| crystal | symmetry | functional | colour CIELAB (L*) | colour CIELAB (a*) | colour CIELAB (b*) | colour CIELAB (C*) |
|---|---|---|---|---|---|---|
| LaMgMnSi2 | I-4m2 | DFT-r2SCAN | 74 | 1 | 1 | 1 |
| Tl | Fm-3m | DFT-r2SCAN | 89 | 4 | -2 | 5 |
| La4AuAl | P21/m | DFT-r2SCAN | 84 | -1 | 4 | 5 |
| HfTa2B4 | Immm | DFT-r2SCAN | 77 | -1 | 5 | 5 |
| NaAg2 | Fd-3m | DFT-r2SCAN | 92 | -2 | 5 | 6 |
| ZrTi | Amm2 | DFT-r2SCAN | 82 | -1 | 0.00 | 1 |
| ZrCo3B2 | R-3m | DFT-r2SCAN | 80 | 0.00 | 5 | 5 |
| MgCuBi | P63mc | DFT-r2SCAN | 83 | -6 | 0.00 | 6 |
| ScCu2In | P63/mmc | DFT-r2SCAN | 77 | -1 | 1 | 1 |
| Mg3ZrAg4 | P4/mmm | DFT-r2SCAN | 80 | 2 | -5 | 5 |
| Sr2Pd6P3 | P-62m | DFT-r2SCAN | 76 | 0.00 | 0.00 | 0.00 |
| Sr2RuCuN | P4/mmm | DFT-r2SCAN | 76 | 0.00 | -2 | 2 |
| YIr2P | I41/amd | DFT-r2SCAN | 77 | -3 | 2 | 4 |
| Sc3Zr3RuTe2 | P-62m | DFT-r2SCAN | 78 | 2 | 5 | 5 |
| MgTi4GaC2 | P-6m2 | DFT-r2SCAN | 73 | -2 | 4 | 5 |
| La2Pd3ZnSi4 | P-4m2 | DFT-r2SCAN | 75 | 0.00 | 4 | 4 |
| YScCuAg | P4mm | DFT-r2SCAN | 73 | -2 | 13 | 13 |
| MgPdPtIn | F-43m | DFT-r2SCAN | 80 | 6 | 25 | 26 |
| Nb2BC | Cmcm | DFT-r2SCAN | 76 | -1 | -1 | 2 |
| Mg4RhPtGe2 | P-6m2 | DFT-r2SCAN | 77 | 0.00 | 3 | 3 |
| La2NiPdSb2 | P-6m2 | DFT-r2SCAN | 71 | 5 | 2 | 6 |
| Au8InGa2 | C2/m | DFT-r2SCAN | 88 | 0.00 | 2 | 2 |
| SrCa2Zn2 | Cmmm | DFT-r2SCAN | 88 | 0.00 | 6 | 6 |
| NiRh4 | Immm | DFT-r2SCAN | 92 | 0.00 | 3 | 3 |
| La2MgAg3In4 | P-4m2 | DFT-r2SCAN | 76 | 3 | 3 | 4 |
| BaIr3Si7 | R-3c | DFT-r2SCAN | 72 | -1 | -3 | 3 |
| PtAuBi | F-43m | DFT-r2SCAN | 78 | -2 | -6 | 6 |
| Sc4Se2S | Cmmm | DFT-r2SCAN | 78 | 0.00 | 14 | 14 |
| La3PtZn3 | Imm2 | DFT-r2SCAN | 81 | -1 | 10 | 10 |
| CsRb2AuO | P4/mmm | r2SCAN+rVV10 | 42 | -1 | -3 | 3 |
| Ag4Ga2Al | P-1 | DFT-r2SCAN | 90 | 0.00 | 1 | 1 |
| Ag4Ga5Al | P2/m | DFT-r2SCAN | 91 | 1 | 2 | 2 |